First-principles data

At the DFT-PBEsol level, YTi2Al4 (I4/mmm, No. 139) shows a C33 of 150.9 GPa, a C44 of 70.89 GPa, a Poisson's ratio from the Hill-averaged bulk and shear moduli of 0.234, a longitudinal sound speed in the polycrystalline material of 6.951 km/s, an isotropic aggregate VS of 4.093 km/s and a Debye temperature ΘD from the average sound velocity of 515.5 K.
At the DFT-PBEsol level, LaZrCo2Pb2 (P-3m1, No. 164) shows a C33 of 115.6 GPa, a C44 of 60.01 GPa, a Poisson's ratio from the Hill-averaged bulk and shear moduli of 0.272, a longitudinal sound speed in the polycrystalline material of 4.045 km/s, an isotropic aggregate VS of 2.262 km/s and a Debye temperature ΘD from the average sound velocity of 270.8 K.
According to DFT-PBEsol, In2AlNAs2 (P3m1, No. 156) has a C33 of 150.0 GPa, a C44 of 25.05 GPa, a Poisson's ratio from the Hill-averaged bulk and shear moduli of 0.326, an empirically predicted hardness HV of 4.396 GPa, a longitudinal sound speed in the polycrystalline material of 4.576 km/s and an isotropic aggregate VS of 2.327 km/s.
At the DFT-PBEsol level, Ti3Co2Ni3 (P-62m) shows a C33 of 247.2 GPa, a C44 of 71.67 GPa, a Poisson's ratio from the Hill-averaged bulk and shear moduli of 0.344, a longitudinal sound speed in the polycrystalline material of 6.132 km/s, an isotropic aggregate VS of 2.990 km/s and a Debye temperature ΘD from the average sound velocity of 432.5 K.
According to DFT-PBEsol, KSrSCl (R3m, No. 160) has a C33 of 38.08 GPa, a C44 of 16.55 GPa, a Poisson's ratio from the Hill-averaged bulk and shear moduli of 0.255, a longitudinal sound speed in the polycrystalline material of 4.196 km/s, an isotropic aggregate VS of 2.406 km/s and a Debye temperature ΘD from the average sound velocity of 258.5 K.
According to DFT-PBEsol, LaPdGeN (P4/nmm, No. 129) has a C33 of 255.5 GPa, a C44 of 66.47 GPa, a Poisson's ratio from the Hill-averaged bulk and shear moduli of 0.329, a longitudinal sound speed in the polycrystalline material of 4.984 km/s, an isotropic aggregate VS of 2.519 km/s and a Debye temperature ΘD from the average sound velocity of 326.2 K.
At the DFT-PBEsol level, ScMoC2 (P63/mmc, No. 194) shows a C33 of 415.1 GPa, a C44 of 80.44 GPa, a Poisson's ratio from the Hill-averaged bulk and shear moduli of 0.309, a longitudinal sound speed in the polycrystalline material of 8.043 km/s, an isotropic aggregate VS of 4.229 km/s and a Debye temperature ΘD from the average sound velocity of 636.3 K.
According to DFT-PBEsol, Zr4PdZn (P4/mmm, No. 123) has a C33 of 134.5 GPa, a C44 of 75.14 GPa, a Poisson's ratio from the Hill-averaged bulk and shear moduli of 0.324, a longitudinal sound speed in the polycrystalline material of 4.911 km/s, an isotropic aggregate VS of 2.507 km/s and a Debye temperature ΘD from the average sound velocity of 310.7 K.